Mo5TaTi2 (space group I4/mmm) by OFR2 -> density of states within about 0.4 eV of the Fermi level 1.081 states/eV per atom
GaAlNAs (space group Pmm2), Pmm2 order with 67% unlike pairs by PBEsol -> density of states within about 0.4 eV of the Fermi level 0.166 states/eV per atom, energy relative to the Pmm2 order with 44% unlike pairs -3.869 meV/atom